The (010) surface of CaPdGe in P21/c (11.4 Å film) was studied in r2SCAN+rVV10, where its surface energy equals 1.30 J/m².
The (110) surface of IrRh3 in Pmmm (6.6 Å film) was studied in DFT-r2SCAN, where its surface energy equals 2.32 J/m².
A (100)-oriented surface of HfVGa in No. 129 (5.5 Å film) was studied in HISS (remark: doubtful: it includes the strain energy of another functional's geometry), where its surface energy equals 2.52 J/m².
The (11-20) surface of SrSnO3 in R-3c (11.5 Å film) was studied in PET-OMat-S+D3(BJ) (machine-learned potential), where its surface energy equals 1.35 J/m².
Within r2SCAN+SOC, the (010) surface of YHf5N6 in C2/m (4.8 Å film) (remark: doubtful: it includes the strain energy of another functional's geometry) is found to have a surface energy of 3.36 J/m².
Within DFT-r2SCAN, a (001)-oriented surface of Ta6W5Al in No. 71 (6.8 Å film) is found to have a surface energy of 3.22 J/m².
Within r2SCAN+D3(BJ), a (001)-oriented surface of TaPt2 in No. 62 (12.8 Å film) is found to have a surface energy of 2.76 J/m².
A (110)-oriented surface of Mg3Sc4Ru in No. 123 (4.5 Å film) was studied in PET-OMat-S (machine-learned potential), where its surface energy equals 1.06 J/m².
A (101)-oriented surface of TiBi2 in No. 140 (6.7 Å film) was studied in r2SCAN+rVV10 (remark: doubtful: it includes the strain energy of another functional's geometry), where its surface energy equals 0.89 J/m².
Within optB88-vdW, a (11-20)-oriented surface of BaCaAu2As2 in No. 164 (6.7 Å film) (remark: doubtful: it includes the strain energy of another functional's geometry) is found to have a surface energy of 0.88 J/m².
Within DFT-PBEsol, the (101) surface of Mg3PtPd2 in P4/mmm (11.5 Å film) is found to have a surface energy of 1.65 J/m².
Within PET-OMAD-S (machine-learned potential), a (10-10)-oriented surface of In2GaN3 in No. 164 (8.3 Å film) is found to have a surface energy of 1.94 J/m².
A (101)-oriented surface of CsCo2S2 in No. 139 (10.7 Å film) was studied in CHGNet 0.3.0 (machine-learned potential), where its surface energy equals 0.20 J/m².
The (100) surface of IrBiS in Pca21 (6.1 Å film) was studied in r2SCAN+rVV10+SOC (remark: doubtful: it includes the strain energy of another functional's geometry), where its surface energy equals 1.10 J/m².
A (010)-oriented surface of Zr2Ta2MoC5 in No. 44 (9.0 Å film) was studied in PET-OMat-S (machine-learned potential), where its surface energy equals 1.20 J/m².
A (010)-oriented surface of NiCu2Sn4 in No. 12 (10.3 Å film) was studied in DFT-r2SCAN, where its surface energy equals 0.86 J/m².